## the gas-phase dissociation HfCl4(OMe2) → HfCl3(OMe2) + Cl
PBE0-D3(BJ)//ωB97X-D3(BJ) results
remark: not checked against measurements
BDE(0 K): 5.06 eV

## wurtzite-type Al0.67Sc0.33N containing Ge at 6.25% of cation sites and charge-balancing cation vacancies at 2.08% of cation sites, stress-free, one Al28Sc16Ge3N48 SQS, homogeneous ferroelectric reversal along the path through the layered-hexagonal nonpolar reference
DFT (PBEsol) results
remark: the same calculation in r2SCAN+rVV10 missed its lab check; real films switch at far lower fields
ideal coercive field from the steepest point of the switching energy profile, forward: 11.0 MV/cm
Ec (intrinsic, max. path slope, backward): 11.8 MV/cm

## rutile GeO2 in P42/mnm, Zn on Ge's site, in its lowest form at each charge
hybrid DFT (HSE06) results
remark: the supercell may bias an open shell's anisotropy; not checked against measurements
rate of change of formation energy with (001) in-plane biaxial tensile strain at charge 0: -166 meV/%
slope of defect formation energy vs. axial tensile strain, uniaxial stress in the [100] direction, q = 0: -46 meV/%

## gallium zinc oxide (amorphous, 2 Ga per 1 Zn), Zn atom (bonded to 5 O; 3.58 Å from the defect) at an O vacancy holding one H (charge +1; as H on metal; the missing O was bonded to 3 Ga; nearest metals Ga at 1.9 Å, Ga at 2.4 Å, Ga at 2.6 Å, Ga at 3.0 Å and Zn at 3.3 Å)
DFT (r2SCAN) results
remark: not checked against measurements; a learned potential made the glass; includes a lasting rearrangement of the glass; without the cell's charged background, about 0.2 eV higher per unit of positive charge; with the core hole its sign may differ
Zn 1s binding energy shift in the initial-state approximation, relative to the Zn mean in the pristine film: -0.49 eV
initial-state Zn 1s core-level shift (CLS) from the same atom's binding energy in the pristine structure: -0.30 eV

## amorphous Ta2O5 with 4.7 OH/nm², reaction [C4H9O3P]H* + MoO2Cl2 → [C4H9O3P]MoO2Cl* + HCl at a full inhibitor layer of butylphosphonic acid (bound by BuPO3H2 + OH* → PC4H10O3* + H2O; 4.7 per nm²), cell footprint 1.27 nm², gas pressure set to 10 Pa
transition-state theory on r²SCAN+rVV10 results
remark: not checked against measurements; one patch of a glass that a learned potential made; the slab has a lower form; with estimated vibrations
log10 of the net rate per site in s⁻¹ at 250 °C, ignoring competing reactions: -5.8
log10 of the net rate per site in s⁻¹ at 400 °C, ignoring competing reactions: -4.5
log10 of the net rate per site in s⁻¹ at 550 °C, ignoring competing reactions: -3.6

## β-Si3N4 in P63/m, C on Si's site next to a vacancy of N, charge -2, spin 1/2, on the N site with 3 Si at a mean 1.74 Å, about C1 symmetry
r²SCAN on HSE06 geometries results
sum of C atomic spin populations: 0.70 electrons
sum of N atomic spin populations: 0.18 electrons
sum of Si atomic spin populations: 0.12 electrons

## aqueous cleavage of the B-O bond of [B(OH)F2-OSiH3]⁻ (a cluster model of borosilicate glass) by F⁻, 3 additional explicit water molecules, 1 M etchant, direct pathway without an adduct, not the lowest path found
ωB97M-V/SMD//B3LYP-D4 results
remark: this method missed its lab check; continuum solvation is poor at so high a charge
free energy of activation ΔG_act (25 °C, max. rise from reactants or any prior minimum): 154.3 kJ mol⁻¹

## CO adsorbed on bare α-quartz SiO2(0001) with siloxane-bridge termination, 0.70 intact molecules per nm²
RPBE-D3//r²SCAN+rVV10 results
remark: not checked against measurements
energy of adsorption, negative when adsorption is favorable: -0.15 eV

## gaseous Pd(OH)2, name: dihydroxopalladium
ωB97M-V//ωB97X-D3(BJ) results
ground state multiplicity M: 3

## aqueous reaction Si(NHSiH3)2(NH2)-NH2 + OH⁻ (Si–N scission, SiN_x cluster model), plus 3 explicit H2O, etchant conc. 1 M, proceeding associatively
ωB97M-V/SMD//B3LYP-D4 results
remark: this method missed its lab check
reactant complex (RC) electronic energy relative to infinitely separated reactants: -36.7 kJ mol⁻¹
TS1 electronic energy relative to the free reactants (Si-O bond forms): -10.7 kJ mol⁻¹
electronic energy of the first intermediate (adduct) relative to the separated reactants: -50.9 kJ mol⁻¹
electronic energy change from the isolated reactants to transition state 2 (hydrogen transfer): -39.7 kJ mol⁻¹
ΔEel(separated reactants → adduct IM2): -64.9 kJ mol⁻¹
electronic energy of TS3 (Si-N bond cleavage) relative to the separated reactants: -62.6 kJ mol⁻¹

## clean TiN(100), reaction APTES → Si(OEt)2(C3H8N)* + OEt* (APTES = (3-aminopropyl)triethoxysilane), cell footprint 1.16 nm², gas pressure set to 10 Pa
transition-state theory on optB88-vdW//r²SCAN+rVV10 results
remark: r2SCAN+rVV10 missed its lab check on sticking probabilities; crowded by its periodic images; the product is barely a minimum
log10 of the back-reaction rate constant in s⁻¹ at 250 °C: 11.9

## [TiF2(OH)3(H2O)]- in aqueous media, dist. oct., spin mult. 1
ωB97M-V/SMD//B3LYP-D4 with no outer waters results
minimum titanium–fluorine Wiberg bond index: 0.58
WBI_max(Ti–F): 0.61
WBI_min(Ti–OH): 0.78
largest Ti–hydroxide Wiberg bond order: 0.90
Ti–OH2 Wiberg bond index: 0.15

## amorphous silicon nitride with 20 at.% incorporated H (SiN:H, simulated as Si44N62H26), reaction Si-H + H2O → Si-OH + H2 of one molecule with one Si-H bond, a single 1.47 Å bond taken as typical, Si under attack has 1 Si–H and 3 Si–N bonds, leaving H is bonded to 1 Si
r²SCAN+rVV10 results
remark: this method missed its lab check on reaction energies; the glass is a bond-switching model
reaction energy E_rxn (w.r.t. the isolated molecule and bare glass, by-product outgassed, negative if downhill): -1.14 eV

## amorphous In-Ga-Zn oxide (In:Ga:Zn = 10:1:1), In atom (neighbours O at 2.06, 2.12, 2.13, 2.17 and 2.51 Å; nearest metal In at 3.12 Å; 2.24 Å from the defect) at an O vacancy (charge +2; the missing O was bonded to 4 In; nearest metals In at 2.2 Å, In at 2.5 Å, In at 2.6 Å, In at 2.6 Å and In at 3.7 Å)
r²SCAN ΔSCF results
remark: not checked against measurements; a learned potential made the glass; without the cell's charged background, about 0.2 eV higher per unit of positive charge
ΔBE(In 3d) relative to the In mean in the defect-free film: 0.56 eV

## AlN(0001) with three NH2 and one NH3 per four surface Al atoms, reaction N-H* + HfCp(NMe2)3 → N-Hf(NMe2)3* + CpH (HfCp(NMe2)3 = (cyclopentadienyl)tris(dimethylamido)hafnium), cell footprint 1.00 nm², gas pressure set to 10 Pa
transition-state theory on optB88-vdW//r²SCAN+rVV10 results
remark: r2SCAN+rVV10 missed its lab check on sticking probabilities; a lower path may exist; the polar slab has an unscreened field; with estimated vibrations
common logarithm of the forward reaction rate coefficient (per second, from the adsorbed state) at 250 °C: -18.3

## Br_ad on W(110)
RPBE//rev-vdW-DF2 results
remark: the same calculation in rev-vdW-DF2 missed its lab check on binding energies
harmonic ΔG_ads at 200 °C, 10 Pa: -2.29 eV
harmonic ΔG_ads at 300 °C, 10 Pa: -2.08 eV
harmonic ΔG_ads at 400 °C, 10 Pa: -1.87 eV